Simulation summary

## Sc5CoPd4 (space group P4/mmm)
r²SCAN results
absorption cross section per unit volume of a small sphere in water from 400 to 700 nm: 26 μm²/μm³
absorption cross section per unit volume of a small sphere in water from 700 to 1350 nm: 7.7 μm²/μm³

## AgAl2Au2Y (space group No. 164)
r²SCAN results
absorption cross section per unit volume of a small sphere in water from 400 to 700 nm: 24 μm²/μm³
absorption cross section per unit volume of a small sphere in water from 700 to 1350 nm: 4.3 μm²/μm³

## Ge3PSe4Y8 (space group No. 166)
r²SCAN results
absorption cross section per unit volume of a small sphere in water from 400 to 700 nm: 14 μm²/μm³
absorption cross section per unit volume of a small sphere in water from 700 to 1350 nm: 5.3 μm²/μm³

## Gd3OZn (space group No. 221)
r²SCAN results
absorption cross section per unit volume of a small sphere in water from 400 to 700 nm: 20 μm²/μm³
absorption cross section per unit volume of a small sphere in water from 700 to 1350 nm: 6.3 μm²/μm³

## BCa2Ir2Si2 (space group No. 12)
r²SCAN results
absorption cross section per unit volume of a small sphere in water from 400 to 700 nm: 15 μm²/μm³
absorption cross section per unit volume of a small sphere in water from 700 to 1350 nm: 7.4 μm²/μm³

## Ir2Nb3Pd (space group No. 123)
r²SCAN results
absorption cross section per unit volume of a small sphere in water from 400 to 700 nm: 11 μm²/μm³
absorption cross section per unit volume of a small sphere in water from 700 to 1350 nm: 4.6 μm²/μm³

## Mn5Ru3 (space group No. 65)
r²SCAN results
absorption cross section per unit volume of a small sphere in water from 400 to 700 nm: 9.0 μm²/μm³
absorption cross section per unit volume of a small sphere in water from 700 to 1350 nm: 3.5 μm²/μm³

## Nb8Ni2PdSb4 (space group No. 121)
r²SCAN results
absorption cross section per unit volume of a small sphere in water from 400 to 700 nm: 12 μm²/μm³
absorption cross section per unit volume of a small sphere in water from 700 to 1350 nm: 4.4 μm²/μm³

## Co3InSc4 (space group No. 123)
r²SCAN results
absorption cross section per unit volume of a small sphere in water from 400 to 700 nm: 12 μm²/μm³
absorption cross section per unit volume of a small sphere in water from 700 to 1350 nm: 6.6 μm²/μm³

## Au3GePd4 (space group No. 139)
r²SCAN results
absorption cross section per unit volume of a small sphere in water from 400 to 700 nm: 20 μm²/μm³
absorption cross section per unit volume of a small sphere in water from 700 to 1350 nm: 4.5 μm²/μm³

## Bi2CuZr6 (space group No. 189)
r²SCAN results
absorption cross section per unit volume of a small sphere in water from 400 to 700 nm: 14 μm²/μm³
absorption cross section per unit volume of a small sphere in water from 700 to 1350 nm: 5.0 μm²/μm³

## Si6SrY2 (space group No. 191)
r²SCAN results
absorption cross section per unit volume of a small sphere in water from 400 to 700 nm: 18 μm²/μm³
absorption cross section per unit volume of a small sphere in water from 700 to 1350 nm: 3.5 μm²/μm³

## GaMg4Sr5 (space group No. 123)
r²SCAN results
absorption cross section per unit volume of a small sphere in water from 400 to 700 nm: 35 μm²/μm³
absorption cross section per unit volume of a small sphere in water from 700 to 1350 nm: 8.8 μm²/μm³

## Cu2Ga3Hf2 (space group No. 12)
r²SCAN results
absorption cross section per unit volume of a small sphere in water from 400 to 700 nm: 13 μm²/μm³
absorption cross section per unit volume of a small sphere in water from 700 to 1350 nm: 5.2 μm²/μm³

## HfRhZn3 (space group No. 11)
r²SCAN results
absorption cross section per unit volume of a small sphere in water from 400 to 700 nm: 13 μm²/μm³
absorption cross section per unit volume of a small sphere in water from 700 to 1350 nm: 3.6 μm²/μm³

## Ir4Zn (space group No. 87)
r²SCAN results
absorption cross section per unit volume of a small sphere in water from 400 to 700 nm: 6.7 μm²/μm³
absorption cross section per unit volume of a small sphere in water from 700 to 1350 nm: 2.1 μm²/μm³